Crystal & Symmetry & Method & Remark & Energy of mixing from YAlO3 and LuAlO3 in the R-3c structure [meV/atom] \\
\hline
Al$_2$LuYO$_6$ & R32 & SCAN & doubtful: the cell and its end members may not have kept one structure & 3.796 \\